We ran DFT (r2SCAN) on Y4RuAg (space group F-43m) and found that its unscreened free-carrier plasma energy ħω_p is 1.29 eV, its energy of the lowest plasmon mode is 11.71 eV, its opaque-surface solar absorptance α_sol is 42 %, its T_lum (film thickness 10 nm) is 18 % and its average interband contribution to Im(ε) in the 800–2500 nm range is 35. When AgHfB (space group P3̄m1) is calculated with DFT (r2SCAN), the unscreened free-carrier plasma energy ħω_p is 2.79 eV, the minimum unscreened plasma energy over polarizations is 2.58 eV, the energy of the lowest plasmon mode is 16.20 eV, the LSPR quality factor −ε′/ε″ (λ = 633 nm) is 0.57, the opaque-surface solar absorptance α_sol is 39 % and the T_lum (film thickness 10 nm) is 34 %. We ran DFT (r2SCAN) on CuHfSi (space group P4/nmm) and found that its unscreened free-carrier plasma energy ħω_p is 5.10 eV, its energy of the lowest plasmon mode is 18.36 eV, its opaque-surface solar absorptance α_sol is 49 %, its T_lum (film thickness 10 nm) is 28 %, its energy width ΔE of the hyperbolic window is 0.00 eV and its average interband contribution to Im(ε) in the 800–2500 nm range is 17. When Pd₃SrSi (space group P4/nmm) is calculated with DFT (r2SCAN), the unscreened free-carrier plasma energy ħω_p is 3.59 eV, the minimum unscreened plasma energy over polarizations is 3.24 eV, the energy of the lowest plasmon mode is 11.57 eV, the LSPR quality factor −ε′/ε″ (λ = 633 nm) is 0.16, the opaque-surface solar absorptance α_sol is 42 % and the T_lum (film thickness 10 nm) is 28 %. We ran DFT (r2SCAN) on Al₂Ga₅Sc₅ (space group C2/m) and found that its unscreened free-carrier plasma energy ħω_p is 2.90 eV, its minimum unscreened plasma energy over polarizations is 2.54 eV, its energy of the lowest plasmon mode is 14.56 eV, its opaque-surface solar absorptance α_sol is 44 %, its T_lum (film thickness 10 nm) is 25 % and its energy width ΔE of the hyperbolic window is 0.00 eV. We ran DFT (r2SCAN) on TiHfCa₂As₄ (space group P2/m) and found that its unscreened free-carrier plasma energy ħω_p is 2.13 eV, its minimum unscreened plasma energy over polarizations is 1.83 eV, its energy of the lowest plasmon mode is 16.83 eV, its opaque-surface solar absorptance α_sol is 58 %, its T_lum (film thickness 10 nm) is 45 % and its energy width ΔE of the hyperbolic window is 0.00 eV. When LaSrSeS (space group R3m) is calculated with r2SCAN+rVV10, the unscreened free-carrier plasma energy ħω_p is 3.74 eV, the minimum unscreened plasma energy over polarizations is 3.39 eV, the energy of the lowest plasmon mode is 1.64 eV, the optical transparency window width ΔE above the plasmon is 0.00 eV, the opaque-surface solar absorptance α_sol is 61 % and the T_lum (film thickness 10 nm) is 82 %. When Zr₃CN₂ (space group P3̄m1) is calculated with DFT (r2SCAN), the unscreened free-carrier plasma energy ħω_p is 7.14 eV, the minimum unscreened plasma energy over polarizations is 7.00 eV, the energy of the lowest plasmon mode is 2.41 eV, the optical transparency window width ΔE above the plasmon is 0.00 eV, the LSPR quality factor −ε′/ε″ (λ = 633 nm) is 2.7 and the opaque-surface solar absorptance α_sol is 30 %. When PtIrLa (space group Imma) is calculated with DFT (r2SCAN), the unscreened free-carrier plasma energy ħω_p is 3.78 eV, the minimum unscreened plasma energy over polarizations is 3.60 eV, the energy of the lowest plasmon mode is 12.78 eV, the LSPR quality factor −ε′/ε″ (λ = 633 nm) is 0.24, the opaque-surface solar absorptance α_sol is 40 % and the T_lum (film thickness 10 nm) is 19 %. When Fe₂P (space group P6̄2m) is calculated with DFT (r2SCAN), the unscreened free-carrier plasma energy ħω_p is 2.12 eV, the minimum unscreened plasma energy over polarizations is 1.90 eV, the energy of the lowest plasmon mode is 23.44 eV, the opaque-surface solar absorptance α_sol is 43 %, the T_lum (film thickness 10 nm) is 20 % and the energy width ΔE of the hyperbolic window is 0.00 eV. We ran DFT (r2SCAN) on MgIr2Zn (space group C2/m) and found that its unscreened free-carrier plasma energy ħω_p is 5.32 eV, its minimum unscreened plasma energy over polarizations is 4.21 eV, its energy of the lowest plasmon mode is 14.34 eV, its opaque-surface solar absorptance α_sol is 40 %, its T_lum (film thickness 10 nm) is 17 % and its energy width ΔE of the hyperbolic window is 0.00 eV. We ran DFT (r2SCAN) on Ga₂Pu (space group P6/mmm) and found that its unscreened free-carrier plasma energy ħω_p is 3.36 eV, its energy of the lowest plasmon mode is 13.49 eV, its LSPR quality factor −ε′/ε″ (λ = 633 nm) is 0.00, its opaque-surface solar absorptance α_sol is 52 %, its T_lum (film thickness 10 nm) is 37 % and its energy width ΔE of the hyperbolic window is 0.00 eV. When Pd2ZrIn (space group P63/mmc) is calculated with DFT (r2SCAN), the unscreened free-carrier plasma energy ħω_p is 4.57 eV, the minimum unscreened plasma energy over polarizations is 4.01 eV, the energy of the lowest plasmon mode is 12.30 eV, the opaque-surface solar absorptance α_sol is 48 %, the T_lum (film thickness 10 nm) is 22 % and the energy width ΔE of the hyperbolic window is 0.00 eV. When Sn₂MgSr (space group P4/mmm) is calculated with DFT (r2SCAN), the unscreened free-carrier plasma energy ħω_p is 6.09 eV, the minimum unscreened plasma energy over polarizations is 5.48 eV, the energy of the lowest plasmon mode is 12.03 eV, the LSPR quality factor −ε′/ε″ (λ = 633 nm) is 1.1, the opaque-surface solar absorptance α_sol is 26 % and the T_lum (film thickness 10 nm) is 33 %. We ran DFT (r2SCAN) on Al₆PdZr₂ (space group P3̄m1) and found that its unscreened free-carrier plasma energy ħω_p is 3.13 eV, its minimum unscreened plasma energy over polarizations is 2.82 eV, its energy of the lowest plasmon mode is 16.81 eV, its opaque-surface solar absorptance α_sol is 41 %, its T_lum (film thickness 10 nm) is 20 % and its energy width ΔE of the hyperbolic window is 0.00 eV. When SrLa2Zn2Ga2 (space group R-3m) is calculated with DFT (r2SCAN), the unscreened free-carrier plasma energy ħω_p is 1.79 eV, the minimum unscreened plasma energy over polarizations is 1.35 eV, the energy of the lowest plasmon mode is 11.90 eV, the opaque-surface solar absorptance α_sol is 41 %, the T_lum (film thickness 10 nm) is 13 % and the energy width ΔE of the hyperbolic window is 0.00 eV. When Ag₂PtPd (space group R3m) is calculated with DFT (r2SCAN), the unscreened free-carrier plasma energy ħω_p is 6.61 eV, the minimum unscreened plasma energy over polarizations is 5.40 eV, the LSPR quality factor −ε′/ε″ (λ = 633 nm) is 0.51, the opaque-surface solar absorptance α_sol is 33 %, the T_lum (film thickness 10 nm) is 30 % and the energy width ΔE of the hyperbolic window is 0.00 eV. We ran DFT (r2SCAN) on SnInCu₂ (space group Amm2) and found that its unscreened free-carrier plasma energy ħω_p is 8.33 eV, its minimum unscreened plasma energy over polarizations is 7.29 eV, its energy of the lowest plasmon mode is 12.57 eV, its LSPR quality factor −ε′/ε″ (λ = 633 nm) is 0.78, its opaque-surface solar absorptance α_sol is 21 % and its T_lum (film thickness 10 nm) is 16 %. When Mg₂B (space group R3̄m) is calculated with DFT (r2SCAN), the unscreened free-carrier plasma energy ħω_p is 5.98 eV, the minimum unscreened plasma energy over polarizations is 5.23 eV, the energy of the lowest plasmon mode is 5.19 eV, the LSPR quality factor −ε′/ε″ (λ = 633 nm) is 1.0, the opaque-surface solar absorptance α_sol is 18 % and the T_lum (film thickness 10 nm) is 22 %. When ReHo₂B₆ (space group Pbam) is calculated with DFT (r2SCAN), the unscreened free-carrier plasma energy ħω_p is 2.36 eV, the minimum unscreened plasma energy over polarizations is 1.32 eV, the energy of the lowest plasmon mode is 19.44 eV, the opaque-surface solar absorptance α_sol is 56 %, the T_lum (film thickness 10 nm) is 31 % and the energy width ΔE of the hyperbolic window is 0.00 eV. When Ga₂CuPdLa (space group I4̄m2) is calculated with DFT (r2SCAN), the unscreened free-carrier plasma energy ħω_p is 4.81 eV, the minimum unscreened plasma energy over polarizations is 4.61 eV, the energy of the lowest plasmon mode is 13.24 eV, the LSPR quality factor −ε′/ε″ (λ = 633 nm) is 0.51, the opaque-surface solar absorptance α_sol is 36 % and the T_lum (film thickness 10 nm) is 41 %. When In₂Au₃Ag₂ (space group C2/m) is calculated with DFT (r2SCAN), the unscreened free-carrier plasma energy ħω_p is 6.77 eV, the minimum unscreened plasma energy over polarizations is 6.32 eV, the LSPR quality factor −ε′/ε″ (λ = 633 nm) is 1.4, the opaque-surface solar absorptance α_sol is 20 %, the T_lum (film thickness 10 nm) is 25 % and the energy width ΔE of the hyperbolic window is 0.00 eV. When D024 Pt₃Ti (space group P6₃/mmc) is calculated with DFT (r2SCAN), the unscreened free-carrier plasma energy ħω_p is 1.66 eV, the minimum unscreened plasma energy over polarizations is 1.52 eV, the opaque-surface solar absorptance α_sol is 39 %, the T_lum (film thickness 10 nm) is 9 %, the energy width ΔE of the hyperbolic window is 0.00 eV and the average interband contribution to Im(ε) in the 800–2500 nm range is 37. We ran DFT (r2SCAN) on MgHfZr (space group P4/nmm) and found that its unscreened free-carrier plasma energy ħω_p is 3.47 eV, its minimum unscreened plasma energy over polarizations is 2.40 eV, its energy of the lowest plasmon mode is 15.06 eV, its LSPR quality factor −ε′/ε″ (λ = 633 nm) is 0.26, its opaque-surface solar absorptance α_sol is 37 % and its T_lum (film thickness 10 nm) is 20 %. When MoTi₂Ge₂ (space group P4/mbm) is calculated with DFT (r2SCAN), the unscreened free-carrier plasma energy ħω_p is 2.28 eV, the energy of the lowest plasmon mode is 19.58 eV, the opaque-surface solar absorptance α_sol is 45 %, the T_lum (film thickness 10 nm) is 22 %, the energy width ΔE of the hyperbolic window is 0.00 eV and the average interband contribution to Im(ε) in the 800–2500 nm range is 40. We ran DFT (r2SCAN) on ZnIrMg₂Ba (space group P4/mmm) and found that its unscreened free-carrier plasma energy ħω_p is 4.27 eV, its minimum unscreened plasma energy over polarizations is 4.21 eV, its energy of the lowest plasmon mode is 9.92 eV, its opaque-surface solar absorptance α_sol is 56 %, its T_lum (film thickness 10 nm) is 38 % and its energy width ΔE of the hyperbolic window is 0.00 eV. We ran DFT (r2SCAN) on C15 V₂Ta and found that its unscreened free-carrier plasma energy ħω_p is 3.32 eV, its energy of the lowest plasmon mode is 21.02 eV, its opaque-surface solar absorptance α_sol is 38 %, its T_lum (film thickness 10 nm) is 10 % and its average interband contribution to Im(ε) in the 800–2500 nm range is 38. We ran DFT (r2SCAN) on Ga₂MnTi (space group P4/mmm) and found that its unscreened free-carrier plasma energy ħω_p is 5.04 eV, its minimum unscreened plasma energy over polarizations is 4.75 eV, its energy of the lowest plasmon mode is 15.83 eV, its opaque-surface solar absorptance α_sol is 45 %, its T_lum (film thickness 10 nm) is 29 % and its energy width ΔE of the hyperbolic window is 0.00 eV. When InRuZr₆ (space group R3̄) is calculated with DFT (r2SCAN), the unscreened free-carrier plasma energy ħω_p is 3.00 eV, the minimum unscreened plasma energy over polarizations is 2.57 eV, the energy of the lowest plasmon mode is 15.39 eV, the LSPR quality factor −ε′/ε″ (λ = 633 nm) is 0.04, the opaque-surface solar absorptance α_sol is 39 % and the T_lum (film thickness 10 nm) is 20 %. We ran DFT (r2SCAN) on AuPt₂Mg (space group I4/mmm) and found that its unscreened free-carrier plasma energy ħω_p is 5.94 eV, its LSPR quality factor −ε′/ε″ (λ = 633 nm) is 0.45, its opaque-surface solar absorptance α_sol is 35 %, its T_lum (film thickness 10 nm) is 28 %, its energy width ΔE of the hyperbolic window is 0.00 eV and its average interband contribution to Im(ε) in the 800–2500 nm range is 36. We ran r2SCAN+rVV10 on Bi₃La₈SbTe₄ (space group R3̄m) and found that its unscreened free-carrier plasma energy ħω_p is 3.64 eV, its minimum unscreened plasma energy over polarizations is 3.57 eV, its energy of the lowest plasmon mode is 1.18 eV, its optical transparency window width ΔE above the plasmon is 0.21 eV, its opaque-surface solar absorptance α_sol is 62 % and its T_lum (film thickness 10 nm) is 48 %. When Au₂SiBi (space group R3̄m) is calculated with DFT (r2SCAN), the unscreened free-carrier plasma energy ħω_p is 8.21 eV, the minimum unscreened plasma energy over polarizations is 7.77 eV, the energy of the lowest plasmon mode is 10.04 eV, the LSPR quality factor −ε′/ε″ (λ = 633 nm) is 0.92, the opaque-surface solar absorptance α_sol is 21 % and the T_lum (film thickness 10 nm) is 14 %.